First-principles data

Task: estimate the HSE result for GeS4Si (space group I-4).
Answer: ion-clamped dielectric constant 4.94, optical index n 2.22, optical birefringence 0.033, electronic zero-frequency reflectivity R(0) 0.144 and αe 18.9 Å³ per formula unit